Compound; Functional; Reactant La-H distance to the leaving group [Å]; Total Wiberg-Mayer bond order to the leaving ligand; k_rel (relaxed force constant) of the bond undergoing dissociation [N/m]; QTAIM charge of the leaving ligand in the reactant [e]; Bond snapping energy (electronic, unrelaxed fragments) [kJ mol⁻¹]
gas-phase reaction LaH3 → LaH2 + H; PBE0-D3(BJ); 2.088; 0.90; 107; -0.63; 287